Simulation summary

| compound | system | functional | remark | result |
|---|---|---|---|---|
| Si | carbon–zinc defect pair (C_i–Zn_Si), overall spin moment 1 μB when the defect charge is +1, 0 μB when it is 0 | DD-r2SCAN | it has rearranged away from the named sites; the same atoms are lower as another defect; such values missed their lab check | full width at half maximum of the emission band at 0 K for electron capture at charge +1 0.12 eV |
| zircon (ZrSiO4) | silicon vacancy, overall spin moment 2 μB when the defect charge is 0, 1 μB when it is -1 | r2SCAN meta-GGA | the same atoms are lower as another defect; from an extrapolated curve; such barriers missed their lab check, and real ones can be far lower | classical electron trapping barrier from configuration-coordinate potential energy curves, defect charge 0 before capture 1.08 eV |
| GaSb (space group F-43m) doped with 5.5×10²⁰ cm⁻³ Si occupying 3.12% of the Sb sublattice | without spin-orbit coupling, r2SCAN+rVV10 cell size and shape kept as before doping, periodically spaced neutral dopants | LAK on r2SCAN geometries | not checked against measurements | E_V − E_F (undoped host with the same number of holes in jellium) 0.254 eV |
| GaAs | tantalum interstitial, charge +2, spin 3/2, about Td symmetry, nucleus: Ga with 4 As at 2.44 to 2.48 Å, 4.72 Å from the atom with the most spin, mean of 12 alike | HSE06 hybrid DFT | the isotropic part lacks core polarization | gallium-69 contact hyperfine constant 7.49 MHz; anisotropic part (A∥ − a_iso)/2 of the ⁶⁹Ga hyperfine interaction 0.49 MHz |